DFT results

Crystal & Symmetry & Method & E_mix (ref. PdCoO₂ and PtCoO₂, both R3̄m) [meV/atom] \\
\hline
Co₃PtPd₂O₆ & C2/m & PET-OMat-S (machine-learned potential) & 1.828 \\